Simulation summary

We ran r2SCAN+rVV10 shifted to the HSE06 gap on K2MgNp2Se6 (C2/m) and found that its calculated absorption onset relative to the band gap is 0.09 eV, its photon energy at which the direct absorption coefficient reaches 10 μm⁻¹ is 3.09 eV, its direct absorption coefficient at 589 nm is 0.00 per μm and its ideal PCE at 0.5 μm absorber thickness (direct transitions only) is 9.7 %.
We ran r2SCAN+rVV10 shifted to the HSE06 gap on Rb2BiPuSe4 (rubidium bismuth plutonium selenide) (P2/m) and found that its calculated absorption onset relative to the band gap is 0.50 eV, its photon energy at which the direct absorption coefficient reaches 10 μm⁻¹ is 3.58 eV, its direct absorption coefficient at 589 nm is 0.0071 per μm and its ideal PCE at 0.5 μm absorber thickness (direct transitions only) is 10.3 %.